DFT results

Calculations on C on O's site next to F on O's site in HfZrO4 (Pc) (an ordered alloy, in its lowest form at each charge) with HSE06 (remark: the supercell may bias an open shell's anisotropy; not checked against measurements) yield a lowest eigenvalue of the elastic dipole tensor in charge state -2, with the Fermi level at the VBM (positive for lattice expansion) of 4.7 eV, an intermediate principal value of the elastic dipole tensor (positive = expansive) for charge state -2, Fermi level at the VBM of 16.2 eV and a maximum eigenvalue of the elastic dipole tensor Pij for q = -2 and EF = E_VBM (positive = expansive) of 21.1 eV.
With r2SCAN, we obtain for a free-standing 1.18 nm thick (111) film of Mo (No. 229) (13 atomic layers, 300 K, current along [10-1], by projection on atomic spheres) a fraction of the ballistic conductance carried by layer 1 from the top of 10.6 %, a fraction of the ballistic conductance carried by layer 2 from the top of 6.4 %, a fraction of the ballistic conductance carried by layer 3 from the top of 9.0 %, a fraction of the ballistic conductance carried by layer 4 from the top of 7.4 %, a fraction of the ballistic conductance carried by layer 5 from the top of 5.2 % and a fraction of the ballistic conductance carried by layer 6 from the top of 9.0 %.
Calculations on dissociative electron ionisation of an isolated RuF₃Cl molecule into RuF₃⁺, atomic chlorine and 2 outgoing electrons with r2SCAN-D4//ωB97X-D3(BJ) (remark: not checked against measurements; a ground state's spin is unsure) yield a thermodynamic energy threshold E_thr at 0 K of 13.26 eV.
With LC-ωPBE-D3(BJ)/SMD//B3LYP-D4, we obtain for the process SiF(OH)₂(CH₃) + H₂O → CH₄ + SiF(OH)₃ in the aqueous phase (undissociated molecules at 1 mol/L in pure water, no explicit solvent) (remark: checked against only a few measurements) a free energy of reaction ΔGr (T = 25 °C) of -89.0 kJ mol⁻¹.
Calculations on an O atom (bonded to 1 In, 1 Ga and 2 Zn; 3.48 Å from the defect) at interstitial H (charge +1; as a hydroxyl; nearest metals Zn at 2.3 Å, In at 2.5 Å, Zn at 2.8 Å, In at 2.9 Å and Zn at 3.1 Å) in amorphous InGaZnO4 (cooled at 270 K/ps) with r2SCAN (remark: such values missed their lab check; a learned potential made the glass) yield a ¹⁷O NMR quadrupolar coupling parameter C_Q of -2.08 MHz and a quadrupolar asymmetry parameter ηQ of 0.69.
With ωB97M-V//PBE0-D3(BJ), we obtain for the gas-phase reaction Si(iBu)F3 → SiHF3 + Me2C=CH2 (remark: not checked against measurements) a molar enthalpy of reaction, Δ_rH_m, at 298 K of 125.6 kJ mol⁻¹, a Gibbs free energy of reaction at 298 K and 1 bar of 78 kJ mol⁻¹, a Gibbs free energy of reaction at 500 K and 1 bar of 45 kJ mol⁻¹ and a Gibbs free energy of reaction at 700 K and 1 bar of 11 kJ mol⁻¹.
With RPBE, we obtain for Fe(110) surface an electron work function of 4.62 eV.
Calculations on gaseous Mo(OH)4 with r2SCAN-D4//PBE0-D3(BJ) yield a broken-symmetry singlet–triplet energy difference, E(BS singlet) − E(triplet) of 30.9 kJ mol⁻¹.
With RPBE at r2SCAN's lattice, we obtain for the Cᵢ–Cᵢ pair in cubic diamond (C) (charge +1, C2h symmetry) (remark: the defect has a further local mode, which wasn't calculated) a mean distance from C to 3 C neighbours (for the other of the defect's two C) of 1.339 Å and a mean distance from C to 3 C neighbours (for one of the defect's two C) of 1.339 Å.
Calculations on the deprotonation of [Ni(OH)₂(H₂O)₄] to [Ni(OH)₃(H₂O)₃]⁻ and H⁺ in aqueous solution with r2SCAN-D4/SMD//B3LYP-D4 with 12 explicit outer waters (remark: the same calculation in ωB97M-V/SMD missed its lab check; the method's mean absolute error on like measurements is 2.6 log units) yield a pK_a at 25 °C of 8.6.
Calculations on tetrakis(ethylmethylamido)hafnium adsorbed on a full inhibitor layer of bis(dimethylamino)dimethylsilane (bound by SiMe2(NMe2)2 + H* → SiC4H12N* + C2H7N; 2.1 per nm²), less one molecule per cell, on amorphous SiO₂ surface with an OH density of 4.1 nm⁻² (1.45 nm² cell, gas at 10 Pa) with transition-state theory on optB88-vdW//r2SCAN+rVV10 (remark: not checked against measurements; one patch of a glass that a learned potential made; the reference layer relaxed to a lower form; the slab has a lower form; with estimated vibrations) yield a log10 of the equilibrium site occupancy (fraction of sites) by the intact molecule at 250 °C, neglecting reactions of -5.0.
Calculations on Al single atom + V_Se(top) in free-standing 1T-HfSe₂ monolayer with r2SCAN+rVV10 (remark: not checked against measurements; assumes that the spin changes freely) yield a permeation barrier through the sheet from the upper side, relative to the adsorption site where the atom lands of 1.60 eV and an energy barrier for penetration through the sheet from below, measured from the landing site of 1.00 eV.